{"compound": "WCl5 on the 2×1 Ge(100) surface, each dimer half OH- and half H-terminated, with the OH ends all on one side of the row", "system": "molecular adsorption, coverage 0.78 nm⁻²", "method": "r2SCAN+rVV10", "remark": "a bond of the surface opens", "total Bader charge summed over the adsorbate atoms, net of nuclear charge [e]": -0.45, "change in vacuum level on adsorption [eV]": 1.11, "absolute net spin population of the adsorbate from Hirshfeld analysis [μ_B]": 1.01}
{"compound": "Si2Cl6* on Si-terminated C54-TiSi2(111) with 3.7 preadsorbed N(CH3)2* per nm²", "system": "surface cell area 1.36 nm²", "method": "rev-vdW-DF2", "q_Bader(ads) [e]": -0.03, "change in work function due to adsorption [eV]": 0.07, "highest unscaled harmonic adsorbate frequency ω_max [cm^-1]": 591}
{"compound": "AlH(CH3)/Al-terminated Al3Ta(110) with an Cl precoverage of 8.6 nm⁻²", "system": "surface cell area 1.4 nm²", "method": "rev-vdW-DF2", "remark": "the surface itself rearranges; the layer rearranges into a lower form than its reference; an adsorbed state may be short-lived; the layer has a lower arrangement that the search missed; may include a further rebuilding of the surface", "q_Bader(ads) [e]": 0.09, "change in work function due to adsorption [eV]": 0.18, "highest unscaled harmonic adsorbate frequency ω_max [cm^-1]": 3059}
{"compound": "GeCl4 adsorbed on bare monoclinic HfO2(-111)", "system": "coverage 0.76 per nm², intact", "method": "r2SCAN+rVV10", "remark": "at best metastable, as a reacted form is lower in r2SCAN+rVV10", "total Bader charge summed over the adsorbate atoms, net of nuclear charge [e]": -0.16, "change in vacuum level on adsorption [eV]": 0.47}
{"compound": "Ni(CH3CH(CH2)CH3)(tmeda)Cl adsorbed on Al-terminated Ni2Al3(10-11)", "system": "tmeda: tetramethylethylenediamine", "method": "rev-vdW-DF2", "remark": "some starts fell apart, so it may be short-lived", "q_Bader(ads) [e]": -0.93, "ΔΦ upon adsorption (1 adsorbate per 1.93 nm²) [eV]": -1.29, "highest unscaled harmonic adsorbate frequency ω_max [cm^-1]": 3055}
{"compound": "Ru(acac)(CO)2 adsorbed on Al/Ru-terminated RuAl(110)", "system": "acac: acetylacetonate", "method": "rev-vdW-DF2", "q_Bader(ads) [e]": -1.32, "ΔΦ upon adsorption (1 adsorbate per 1.77 nm²) [eV]": 0.04, "highest unscaled harmonic adsorbate frequency ω_max [cm^-1]": 3047}
{"compound": "SiH(CH3)3 adsorbed on Ru(0001) precovered with 1.3 hfac per nm²", "system": "1.59 nm² cell, hfac: hexafluoroacetylacetonate", "method": "rev-vdW-DF2", "remark": "an adsorbed state may be short-lived; it may split as it lands", "q_Bader(ads) [e]": 0.21, "change in work function due to adsorption [eV]": -0.49, "highest unscaled harmonic adsorbate frequency ω_max [cm^-1]": 3067}
{"compound": "adsorbed COOH on Rh(111) (cyclopentadienyl precoverage 1.9 nm⁻²)", "system": "surface cell area 1.57 nm²", "method": "rev-vdW-DF2", "q_Bader(ads) [e]": -0.34, "change in work function due to adsorption [eV]": 0.22, "highest unscaled harmonic adsorbate frequency ω_max [cm^-1]": 3502}
{"compound": "SiF on the Si-precovered (16.9 atoms nm⁻²), Si-terminated tetragonal WSi2(112) surface", "system": "surface cell area 1.24 nm²", "method": "rev-vdW-DF2", "remark": "the surface itself rearranges; the layer rearranges into a lower form than its reference", "q_Bader(ads) [e]": -0.10, "change in work function due to adsorption [eV]": 0.17, "highest unscaled harmonic adsorbate frequency ω_max [cm^-1]": 794}
{"compound": "CH3O adsorbed on Mo(321) precovered with 2.7 CH2CHCH2 per nm²", "system": "1.11 nm² cell", "method": "rev-vdW-DF2", "remark": "the layer rearranges into a higher form than its reference, and a lower one may exist", "q_Bader(ads) [e]": -0.62, "change in work function due to adsorption [eV]": -0.12, "highest unscaled harmonic adsorbate frequency ω_max [cm^-1]": 2979}
{"compound": "N(ads) on NbSi2(10-12) (Si termination, Cl precoverage 3.9 nm⁻²)", "system": "surface cell area 1.53 nm²", "method": "rev-vdW-DF2", "q_Bader(ads) [e]": -2.01, "change in work function due to adsorption [eV]": -0.01, "highest unscaled harmonic adsorbate frequency ω_max [cm^-1]": 746}
{"compound": "Pt(CH3)2(CO)2* on Si-terminated PtSi(011) (b < a < c) at a preadsorbed Si coverage of 15.8 nm⁻²", "system": "surface cell area 1.58 nm²", "method": "rev-vdW-DF2", "remark": "the surface itself rearranges; the search may have missed a lower arrangement of the layer", "q_Bader(ads) [e]": -0.25, "change in work function due to adsorption [eV]": -0.06, "highest unscaled harmonic adsorbate frequency ω_max [cm^-1]": 3035}
{"compound": "SiMe3(NMe2) adsorbed on bare 4H-SiC(11-20)", "system": "molecular adsorption, coverage 0.93 nm⁻²", "method": "r2SCAN+rVV10", "remark": "at best metastable, as a reacted form is lower in r2SCAN+rVV10", "total Bader charge summed over the adsorbate atoms, net of nuclear charge [e]": -0.04, "change in vacuum level on adsorption [eV]": -1.48}
{"compound": "Al(CH3)2/Al-terminated Al3Ti(110) with an Br precoverage of 8.6 nm⁻²", "system": "surface cell area 1.4 nm²", "method": "rev-vdW-DF2", "remark": "the surface itself rearranges; the layer rearranges into a lower form than its reference; the layer has a lower arrangement that the search missed; may include a further rebuilding of the surface", "q_Bader(ads) [e]": 0.82, "change in work function due to adsorption [eV]": -0.32, "highest unscaled harmonic adsorbate frequency ω_max [cm^-1]": 3020}
{"compound": "Ti(NMe2)4 adsorbed on Si0.5Ge0.5(100), with OH on each dimer's Si and H on its Ge, on alternate sides of the row", "system": "coverage 0.82 per nm², intact", "method": "r2SCAN+rVV10", "remark": "one random arrangement of the alloy", "total Bader charge summed over the adsorbate atoms, net of nuclear charge [e]": 0.09, "change in vacuum level on adsorption [eV]": -0.62}